[DD-PBE0 on HSE06 geometries] wurtzite aluminium nitride, oxygen-zirconium pair (O_N–Zr_Al), charge +1, spin 1/2, about Cs symmetry, nucleus: Al with 4 N at 1.88 to 1.90 Å, 3.28 Å from the atom with the most spin, mean of 2 alike: ²⁷Al quadrupolar coupling constant = -1.35 MHz, site spin magnetisation (Voronoi-cell integration) = 0.007 electrons
[HSE06] alpha-aluminium oxide, carbon-lanthanum pair (C_Al–La_Al), charge 0, spin 1/2, about C1 symmetry, nucleus: Al with 6 O at 1.83 to 1.98 Å, 2.67 Å from the atom with the most spin: ²⁷Al quadrupolar coupling constant = 1.26 MHz, EFG asymmetry parameter η = 0.81, site spin magnetisation (Voronoi-cell integration) = 0.009 electrons, s-projected spin magnetization within the atom's PAW sphere = 0.003 electrons, PAW-sphere p spin population of the atom = 0.004 electrons, d contribution to the site's PAW-sphere spin magnetisation = 0.002 electrons